ordered Ti₂In₀.₅Al₀.₅N (space group P3̄m1, no. 164) by Boltzmann equation in r2SCAN+rVV10 → average frequency-normalised phonon broadening at 300 K from r2SCAN including dispersion interactions 0.5 %
HfTa₂C (space group Cmmm, no. 65) by DFT-r2SCAN → atomic volume 16.0 A^3/atom
ordered HgSn₀.₅Si₀.₅As₂ (space group I4̄, no. 82) by DFT-r2SCAN (remark: without scattering by electrons) → κ_lat along the a axis at 300 K from the phonon Boltzmann equation in r2SCAN 0.89 W/m-K, b-axis κ_l at T = 300 K obtained by solving the BTE with the r²SCAN functional 0.89 W/m-K, c-axis κ_lat at 300 K from first-principles Boltzmann transport (r²SCAN) 0.83 W/m-K, average lattice thermal conductivity κ_L at 300 K without isotope scattering (Boltzmann transport equation, r2SCAN) 0.88 W/m-K, lattice thermal conductivity along the most conductive direction at 300 K (BTE, r2SCAN) 0.89 W/m-K
HfTiAl (space group P6₃/mmc, no. 194) by DFT-r2SCAN → enthalpy of formation -0.34 eV/atom
ordered Mg₀.₅Cd₀.₅SnP₂ (space group I4̄, no. 82) by r2SCAN's bands fitted to HSE06's (with spin-orbit coupling) → band-gap energy of the bands employed, from HSE06 with spin-orbit coupling (SOC) 1.71 eV
ordered Zr₀.₅Ti₀.₅As (space group P6₃mc, no. 186) by phonons alone in r2SCAN, at 300 K → electron mean free path λ at 300 K (r2SCAN, with any SOC correction) 6.6 nm, electron-phonon resistivity ρ_e-ph at T = 300 K 41.79 uOhm cm
Tb₅Ru₂Te₂ (space group Cmce, no. 64) by DFT-HSE06 (remark: 4f levels left out) → calculated band gap 0.00 eV
Cu₂ZnSiSe₃S (space group Cm, no. 8) by DFT-r2SCAN → net magnetic moment μ 0.00 μ_B/atom
CaO by r2SCAN+rVV10 → calculated minimum direct energy gap 4.53 eV; vs measured: smallest direct gap 6.88 eV (NaCl structure, 2 K, at X)
Be2GeSiN4 (space group I-4) by r2SCAN+rVV10 → net magnetic moment μ 0.00 μ_B/atom
Hf₃Pd₄Ge₄ (space group Immm, no. 71) by DFT-r2SCAN → enthalpy of formation -0.69 eV/atom
NaO (space group Pm3̄m, no. 221) by DFT-r2SCAN → volumetric mass density 2.88 g/cc, energy relative to competing phases 377 meV atom⁻¹, cohesive energy 2.78 eV/atom, total density of states (TDOS) at E_F 0.37 per eV per atom; vs measured: NaO (hexagonal, P-62m): density 2.6 g/cm³
ZrRhCu₂ (space group Pmmn, no. 59), (0 0 1) surface by r2SCAN+rVV10 → work function φ 4.87 eV
Mg2CdTe3 (space group Cc) by r2SCAN+rVV10 → enthalpy of formation -0.86 eV/atom
Y₄SnN₃ (space group P6₃/mmc, no. 194) by DFT-r2SCAN → volumetric mass density 6.07 g/cc, energy relative to competing phases 36 meV atom⁻¹, cohesive energy 5.91 eV/atom, total density of states (TDOS) at E_F 0.16 per eV per atom
Cu₃Ga₃SiTe₈ (space group P4̄, no. 81), temperature: 300, mass of: Te, mass: 79.0 by Boltzmann equation in r2SCAN, with Te's mass set to 79 → orientation-averaged phonon thermal conductivity at 300 K from the Boltzmann transport equation using r²SCAN and a modified mass for one element 6.21 W/m-K, largest eigenvalue of κ_lat (r2SCAN, phonon BTE, T = 300 K, one element's mass altered) 6.39 W/m-K, r2SCAN BTE phonon thermal conductivity κ_ph in the direction of poorest heat conduction at 300 K, with one element assigned a different mass 6.12 W/m-K, lattice thermal conductivity anisotropy κ_max/κ_min at 300 K with one element's mass changed (BTE, r2SCAN) 1.04, isotopically pure average lattice thermal conductivity at 300 K (r2SCAN, BTE, one element's mass changed) 6.28 W/m-K, average frequency-normalised phonon broadening at 300 K from Boltzmann transport in r2SCAN with a modified mass for one element 1.32 %
CdI2-type SiS2 (space group P-3m1) by Boltzmann equation in r2SCAN+rVV10 → coherence fraction κ_C/(κ_P + κ_C) at 300 K from r2SCAN BTE calculations 1.00 %, ratio of maximum to minimum directional lattice thermal conductivity at 300 K from the Boltzmann transport equation with the r2SCAN functional 12.25, minimum over directions of the lattice thermal conductivity κ_l at 300 K from r2SCAN Boltzmann transport 2.90 W/m-K, average phonon linewidth-to-frequency ratio at 300 K from the Boltzmann transport equation with r2SCAN 1.00 %, average lattice thermal conductivity at 300 K (r2SCAN+rVV10) 24.65 W/m-K
ordered Cd₀.₂Zn₀.₈O (space group P3m1, no. 156) by DFT-r2SCAN → calculated band gap 0.18 eV
Sc₅Rh (space group C2/m, no. 12), (1 0 1) surface by DFT-r2SCAN → work function φ 3.55 eV
3R-NbSe2 (space group R3m) by r2SCAN+rVV10 → enthalpy of formation -1.01 eV/atom
Lu₂WO₆ (space group P4₂/mnm, no. 136) by DFT-r2SCAN → enthalpy of formation -3.21 eV/atom
stannite Cu₂ZnGeS₄, (1 0 2) surface by DFT-r2SCAN → surface energy per unit area 0.57 J/m2
Mg2HgZnSe4 (space group I-42m) by AMSET without the carriers' screening of phonons (r2SCAN's bands fitted to HSE06's, with spin-orbit coupling) → POP share of the total hole scattering rate at 600 K (pure crystal) 96 %, AMSET p-type PF_best/PF_worst at 600 K and the optimal doping for the best axis 1.3, maximum p-type power factor along the best axis at 600 K from AMSET 8.0 μW/(cm K²), AMSET electrical conductivity at 600 K for a hole concentration of 10¹⁹ cm⁻³ 9 S/cm, AMSET carrier mobility at a p-type doping level of 10¹⁹ cm⁻³ and T = 600 K 6 cm²/Vs
Sc₄Zn (space group C2/m, no. 12), wavelength: 633, thickness: 10 by DFT-PBEsol → ⟨σ_abs⟩/V over the 400–700 nm band for a small sphere in H₂O 19.8 μm² per μm³, ⟨σ_abs⟩/V over the 700–1350 nm band for a small sphere in H₂O 5.8 μm² per μm³, avg. imaginary dielectric constant from band-to-band transitions (800–2500 nm) 36.5